Computed values

| Crystal | Case | Method | Remark | Isotropic ¹⁷⁷Hf hyperfine coupling a [MHz] | Axial ¹⁷⁷Hf hyperfine coupling b (A∥ = a + 2b) [MHz] |
|---|---|---|---|---|---|
| m-HfO2 | Si at the Hf position, charge -1, spin 1/2, about C1 symmetry, nucleus: Hf with 7 O at 2.03 to 2.24 Å, 3.46 Å from the atom with the most spin | PBEsol on HSE06 geometries | the isotropic part lacks core polarization | 16.4 | 0.98 |